DFT results

r2SCAN+rVV10 with HSE06 band edges run on cubic zinc selenide (110) grown on hexagonal calcium monophosphide (101̄0) finished: valence band offset of the film with respect to the substrate = -1.69 eV, conduction band offset of the film with respect to the substrate = -0.371 eV
r2SCAN+rVV10 with HSE06 band edges run on F-43m GaAs(110) on I-42d ZnSiAs2(101), fit 2 finished: valence band offset of the film with respect to the substrate = -0.322 eV, conduction band offset of the film with respect to the substrate = -0.710 eV
r2SCAN+rVV10 with HSE06 band edges run on cubic gallium arsenide (111)B grown on tetragonal lanthanum oxyfluoride (101), fit 2 finished: valence band offset of the film with respect to the substrate = 2.85 eV, conduction band offset of the film with respect to the substrate = -2.24 eV
r2SCAN+rVV10 with HSE06 band edges run on tetragonal K₂HgO₂(110) grown on rhombohedral Sr₃P₂O₈(011̄2), fit 2 finished: valence band offset of the film with respect to the substrate = 1.43 eV, conduction band offset of the film with respect to the substrate = -2.81 eV
r2SCAN+rVV10 with HSE06 band edges run on C2/m Gd3BiO3(100) on P-3m1 Mg3Sb2(0001) (remark: 4f levels left out) finished: valence band offset of the film with respect to the substrate = 0.923 eV, conduction band offset of the film with respect to the substrate = 1.03 eV
r2SCAN+rVV10 with HSE06 band edges run on orthorhombic Cu₂HgSiS₄(010) grown on tetragonal copper gallium sulfide (101) finished: valence band offset of the film with respect to the substrate = -0.259 eV, conduction band offset of the film with respect to the substrate = -0.802 eV
r2SCAN+rVV10 with HSE06 band edges run on tetragonal nickel fluoride (100) grown on trigonal tellurium(101̄0) finished: valence band offset of the film with respect to the substrate = -3.67 eV, conduction band offset of the film with respect to the substrate = 1.91 eV
r2SCAN+rVV10 with HSE06 band edges run on cubic germanium(110) grown on cubic titanium nickel tin (110) finished: valence band offset of the film with respect to the substrate = 0.165 eV, conduction band offset of the film with respect to the substrate = 0.241 eV
r2SCAN+rVV10 with HSE06 band edges run on orthorhombic arsenic pentoxide (100) grown on cubic zinc telluride (100) finished: valence band offset of the film with respect to the substrate = -3.55 eV, conduction band offset of the film with respect to the substrate = -1.79 eV
r2SCAN+rVV10 with HSE06 band edges run on P4/nmm CaHI(001) on Pm-3m BaSnO3(100), fit 3 finished: valence band offset of the film with respect to the substrate = 0.0105 eV, conduction band offset of the film with respect to the substrate = 1.34 eV
r2SCAN+rVV10 with HSE06 band edges run on trigonal hafnium diselenide (0001) grown on cubic gallium phosphide (110), fit 3 finished: valence band offset of the film with respect to the substrate = -0.163 eV, conduction band offset of the film with respect to the substrate = -1.38 eV
r2SCAN+rVV10 with HSE06 band edges run on F-43m ErAuSn(110) on P-4m2 AlInP2(112) [zincblende (110)] (remark: 4f levels left out) finished: valence band offset of the film with respect to the substrate = 1.41 eV, conduction band offset of the film with respect to the substrate = -0.749 eV
r2SCAN+rVV10 with HSE06 band edges run on rhombohedral antimony telluride (0001) grown on cubic magnesium germanide (111) finished: valence band offset of the film with respect to the substrate = -0.331 eV, conduction band offset of the film with respect to the substrate = -0.540 eV
r2SCAN+rVV10 with HSE06 band edges run on rhombohedral indium monoselenide (0001) grown on hexagonal tungsten disulfide (0001) finished: valence band offset of the film with respect to the substrate = -0.203 eV, conduction band offset of the film with respect to the substrate = -0.583 eV
r2SCAN+rVV10 with HSE06 band edges run on cubic hafnium oxide (110) grown on cubic zinc diselenide (110) finished: valence band offset of the film with respect to the substrate = -2.86 eV, conduction band offset of the film with respect to the substrate = 0.919 eV
r2SCAN+rVV10 with HSE06 band edges run on P4/nmm BaHfN2(001) on Cmc21 Sr2Nb2O7(010) finished: valence band offset of the film with respect to the substrate = 3.45 eV, conduction band offset of the film with respect to the substrate = 1.54 eV